At the r2SCAN level, BaLa₄Au₅ (P4/mmm, tetragonal) shows a L* of 83, a CIE a* of -6, a colour coordinate b* of 22 and a CIELAB chroma C* of 22.
At the r2SCAN level, Mg₂Ga₅ (C2/m, monoclinic) shows a L* of 95, a CIE a* of 0.00, a colour coordinate b* of -1 and a CIELAB chroma C* of 1.
At the r2SCAN level, Mg₃Pd₂Au₃ (Pmmm, orthorhombic) shows a L* of 83, a CIE a* of -2, a colour coordinate b* of 8 and a CIELAB chroma C* of 8.
At the r2SCAN level, Zr3NiRhAuAl3 (P-6) shows a L* of 80, a CIE a* of -4, a colour coordinate b* of 6 and a CIELAB chroma C* of 7.
According to r2SCAN, Ni2Pd (I4/mmm) has a L* of 87, a CIE a* of 2, a colour coordinate b* of 6 and a CIELAB chroma C* of 6.
At the r2SCAN level, Ir₅InGa₄ (P4/mmm, tetragonal) shows a L* of 74, a CIE a* of 0.00, a colour coordinate b* of 6 and a CIELAB chroma C* of 6.
According to r2SCAN, Y₂Sc₃S₆ (C2/m, monoclinic) has a L* of 39, a CIE a* of 30, a colour coordinate b* of 2 and a CIELAB chroma C* of 31.
According to r2SCAN, ScRuGa (P6̄2m, hexagonal) has a L* of 77, a CIE a* of 2, a colour coordinate b* of 0.00 and a CIELAB chroma C* of 2.
At the r2SCAN level, CaAu₃ (Pmmn, orthorhombic) shows a L* of 87, a CIE a* of -5, a colour coordinate b* of 15 and a CIELAB chroma C* of 16.
According to r2SCAN, LaRh₃Sb (Cmcm, orthorhombic) has a L* of 78, a CIE a* of 1, a colour coordinate b* of 0.00 and a CIELAB chroma C* of 1.
At the r2SCAN level, Zr₆RhAl₂ (P6̄2m, hexagonal) shows a L* of 78, a CIE a* of 1, a colour coordinate b* of -2 and a CIELAB chroma C* of 2.
At the r2SCAN level, Nb₃RuIr₂ (Cmmm, orthorhombic) shows a L* of 82, a CIE a* of -2, a colour coordinate b* of -3 and a CIELAB chroma C* of 4.
According to r2SCAN, Zr2Ni3PtSi4 (P-4m2) has a L* of 77, a CIE a* of -2, a colour coordinate b* of 1 and a CIELAB chroma C* of 3.
According to r2SCAN, Zr₄GaC₂Bi (P6̄m2, hexagonal) has a L* of 76, a CIE a* of -3, a colour coordinate b* of 9 and a CIELAB chroma C* of 10.
At the r2SCAN level, AcCuO₃ (Pm3̄m, cubic) shows a L* of 70, a CIE a* of 5, a colour coordinate b* of 8 and a CIELAB chroma C* of 10.
According to r2SCAN, ScAu₂Sn (Cmcm, orthorhombic) has a L* of 81, a CIE a* of 2, a colour coordinate b* of 1 and a CIELAB chroma C* of 3.
At the r2SCAN level, BaAlSn (P6̄m2, hexagonal) shows a L* of 71, a CIE a* of 0.00, a colour coordinate b* of 8 and a CIELAB chroma C* of 8.
At the r2SCAN level, Mg₆Cd₂Ga (P6̄2m, hexagonal) shows a L* of 93, a CIE a* of 0.00, a colour coordinate b* of -1 and a CIELAB chroma C* of 1.
According to r²SCAN+rVV10, La₆IrPt₂Br₃ (C2/m, monoclinic) has a L* of 58, a CIE a* of 8, a colour coordinate b* of 1 and a CIELAB chroma C* of 8.
At the r2SCAN level, Pd₉Ge₂Bi (P4/mmm, tetragonal) shows a L* of 86, a CIE a* of 0.00, a colour coordinate b* of 1 and a CIELAB chroma C* of 1.
At the r²SCAN+rVV10 level, Ba₂Ag₃ZnSb₄ (P4̄m2, tetragonal) shows a L* of 72, a CIE a* of -1, a colour coordinate b* of -8 and a CIELAB chroma C* of 8.
At the r²SCAN+rVV10 level, La₃YP₄ (Cmmm, orthorhombic) shows a L* of 63, a CIE a* of 3, a colour coordinate b* of 0.00 and a CIELAB chroma C* of 3.
According to r2SCAN, PtIn4 (I4/mmm) has a L* of 86, a CIE a* of -2, a colour coordinate b* of 0.00 and a CIELAB chroma C* of 2.
At the r2SCAN level, NbCoRu₂ (P4/mmm, tetragonal) shows a L* of 84, a CIE a* of 0.00, a colour coordinate b* of -1 and a CIELAB chroma C* of 1.
At the r2SCAN level, BaPt₃P (P4/nmm, tetragonal) shows a L* of 77, a CIE a* of 0.00, a colour coordinate b* of 5 and a CIELAB chroma C* of 5.
According to r2SCAN, RhPt₃Ga₂ (Pmc2₁, orthorhombic) has a L* of 81, a CIE a* of 2, a colour coordinate b* of 5 and a CIELAB chroma C* of 5.
According to r2SCAN, cubic Laves phase SrPd2 (Fd-3m) has a L* of 81, a CIE a* of -5, a colour coordinate b* of 12 and a CIELAB chroma C* of 13.
According to r2SCAN, Na₂ZnSn₃ (Cm, monoclinic) has a L* of 79, a CIE a* of 1, a colour coordinate b* of -6 and a CIELAB chroma C* of 6.
According to r2SCAN, Sr2LaIn3 (Cmmm) has a L* of 83, a CIE a* of 1, a colour coordinate b* of 2 and a CIELAB chroma C* of 2.
According to r2SCAN, Nb₅Mo₄Rh (P4/mmm, tetragonal) has a L* of 82, a CIE a* of 3, a colour coordinate b* of 4 and a CIELAB chroma C* of 5.
According to r2SCAN, Th2Zn17-type Gd₂Fe₁₇ has a L* of 78, a CIE a* of 1, a colour coordinate b* of 1 and a CIELAB chroma C* of 1.
According to r2SCAN, La₃Ir₄Ge₄ (Immm, orthorhombic) has a L* of 73, a CIE a* of 2, a colour coordinate b* of 1 and a CIELAB chroma C* of 2.